ordered W0.5Mo0.5O3, 2D form by LDA+SOC -> CBM effective mass 0.58 m0
C4H9Cl2F3O3PSeSb (space group P21/c) by r2SCAN+D3(BJ) -> CBM effective mass 2.26 m0
C22H12N2O2S (space group P-1), at 3 GPa by r2SCAN+D3(BJ) (remark: doubtful: the cell may not be fully relaxed) -> CBM effective mass 3.79 m0
BiOI, 2D form, isotropic in-plane strain of +0.75% by r2SCAN -> CBM effective mass 0.19 m0
NbIrPb (space group F-43m) by HSE06 -> CBM effective mass 0.27 m0
C4H12F4O2S2Pb2 (space group P-1), at 4.5 GPa by r2SCAN+rVV10 -> CBM effective mass 1.57 m0
keatite (SiO2) (space group P43212), -1.5% uniaxial strain along [001] by r2SCAN -> CBM effective mass 0.53 m0; vs experiment: SiO2 (amorphous): electron mass = 0.5 m_e (film, tunnelling effective mass, thermally grown thin oxide, Fowler-Nordheim tunnelling)
SrMg2O3 (space group Immm) by TM -> CBM effective mass 0.39 m0